Computed values

r2SCAN gives CoGaTh (space group No. 189) a theoretical electronic band gap Eg with SOC included of 0.00 eV.
r2SCAN+rVV10 gives the 119Sn Mössbauer effect in Ca2Se5Sn2 (space group No. 36) an average Mössbauer isomer shift (IS) referenced to CaSnO3 or SnO2 of 2.67 mm/s.
r2SCAN gives Hf5NiSn3 (space group P63/mcm) a bulk modulus B of 126 GPa.
r2SCAN predicts that Mg3MoPt12 (space group No. 123) has a density of states at the Fermi level with spin-orbit coupling of 0.80 per eV per atom.
r2SCAN gives Hf4CN (space group I41md) a ħω_p (intraband, unscreened) of 3.65 eV, a smallest principal Drude plasma energy ħω_p of 3.51 eV, an opaque-surface solar absorptance α_sol of 51 %, a T_vis of a 10 nm film of 35 % and an average interband ε₂ between 800 and 2500 nm of 19.
r2SCAN gives Pd2CuAgAu4 (space group P4/mmm) a first-neighbor distance r(Cu–Au) of 2.76 angstrom, a first-neighbor distance r(Pd–Au) of 2.76 angstrom and a first-neighbor distance r(Ag–Au) of 2.86 angstrom.
r2SCAN gives the 193Ir Mössbauer effect in In5IrLaPt (space group No. 44) an Ir isomer shift δ (vs. Ir metal) of -0.03 mm/s.
r2SCAN+U+rVV10 gives BiBr6TlV (space group No. 163) an ab-plane effective electron mass of 2.1 m_e and a me*[001] of 2.1 m_e.
r2SCAN+U predicts that CuLiO4Pt (space group No. 74) has a theoretical VBM–CBM gap of 0.00 eV.
r2SCAN predicts that Pd4Pt3 (space group No. 12) has an interband contribution to ε2 at 3 eV of 11 and an interband contribution to ε2 at 5 eV of 4.6.
r2SCAN predicts that HfMgNiPt (space group No. 216) has an enthalpy of formation of -0.72 eV/atom.
HSE06 predicts that Cl6Cs2GaNa (space group No. 164) has a theoretical VBM–CBM gap of 4.81 eV.
r2SCAN predicts that Co5Ir (space group No. 12) has a G of 103 GPa, an elastic modulus (E) of 267 GPa, a Poisson ratio of 0.29, a crystal density of 11.6 g/cm³, a B of 215 GPa and a universal anisotropy of 1.3.
r2SCAN+rVV10 predicts that Ca2PuSrTe4 (space group No. 10) has a per-atom electron population of the occupied Pu(6d) states of 1.9, a per-atom electron population of the occupied Pu(5f) states of 5.8, a normalized first moment of the occupied Pu 5f projected density of states about EF of -0.68 eV, a per-atom electron population of the occupied Te(5s) states of 1.7, a normalized first moment of the occupied Te 5s projected density of states about EF of -12.00 eV and a per-atom electron population of the occupied Te(5p) states of 5.1.
r2SCAN predicts that Sr4Sn5Si2 (space group P2/m) has a mean atomic volume of 30.0 Å^3/atom.
r2SCAN gives ErS2 (space group No. 14) a splitting of the top two valence bands of 0.00 eV.
r2SCAN+rVV10 predicts that Ba2InO3I (space group P4/nmm) has a mean atomic volume of 21.7 Å^3/atom.
r2SCAN gives CoRu3 (space group No. 187) an average Bader charge of Co of 0.16 e and an average Bader charge of Ru of -0.05 e.
r2SCAN gives InIrNSr2 (space group No. 123) a stiffness coefficient c11 of 99.0 GPa, a stiffness coefficient c12 of 12.0 GPa, a stiffness coefficient c13 of 46.3 GPa, a stiffness coefficient c33 of 323 GPa, a stiffness coefficient c44 of 35.9 GPa and a stiffness coefficient c66 of 0.8 GPa.
r2SCAN predicts that Zr6RuAs2 (space group P-62m) has a modulus of the arsenic nuclear quadrupole coupling e²Qq/h of 9.90 MHz and a maximum arsenic nuclear quadrupole resonance (NQR) frequency of 4.95 MHz.
r2SCAN gives Ga2Ni3Ti (space group No. 164) an enthalpy of formation of -0.48 eV/atom.
r2SCAN shifted to the HSE06 gap predicts that BaFO2Sb (space group No. 63) has a long-wavelength refractive index of 1.86, a high-frequency dielectric constant ε∞ of 3.45, a n at 589 nm of 1.90, a birefringence in the long-wavelength limit of 0.091, a refractive-index anisotropy at 589 nm of 0.103 and an Abbe number Vd of 31.
r2SCAN gives CoCsO8Ru2 (space group No. 148) an average Co spin magnetic moment within the atomic sphere of 2.46 μB.
r2SCAN gives AsC2InTa4 (space group No. 187) a density of electronic states at εF of 0.39 per eV per atom.
r2SCAN gives Ga3In2 (space group No. 166) an enthalpy of formation of 0.09 eV/atom.
r2SCAN predicts that GaIr4Sn3Sr2 (space group No. 115) has an interband contribution to ε2 at 0.5 eV of 60, an interband contribution to ε2 at 0.75 eV of 52, an interband contribution to ε2 at 1 eV of 38, an interband contribution to ε2 at 1.25 eV of 25, an interband contribution to ε2 at 1.5 eV of 21 and an interband contribution to ε2 at 2 eV of 16.
r2SCAN predicts that LaPd2Sn3 (space group No. 57) has an average Bader volume per La atom of 23.3 Å3, an average Bader volume per Pd atom of 21.7 Å3 and an average Bader volume per Sn atom of 23.6 Å3.
r2SCAN+U+rVV10 gives BiCl6LiMn (space group No. 163) a mean atomic volume of 24.0 Å^3/atom.
r2SCAN+U gives CuO2Ra (space group No. 63) a theoretical direct band gap of 1.56 eV and a theoretical electronic band gap Eg with SOC included of 1.52 eV.
HSE06 gives LaRh2O6 (space group P-31m) a theoretical VBM–CBM gap of 0.53 eV.
r2SCAN predicts that LuO6OsSr2 (space group No. 14) has a modulus of the lutetium nuclear quadrupole coupling e²Qq/h of 153 MHz and a maximum lutetium nuclear quadrupole resonance (NQR) frequency of 31.9 MHz.
HSE06 predicts that AgSnAsTe3 (space group P21/m) has a theoretical direct band gap of 0.92 eV, a theoretical electronic band gap Eg with SOC included of 0.57 eV and a theoretical lowest direct bandgap including spin-orbit interaction of 0.86 eV.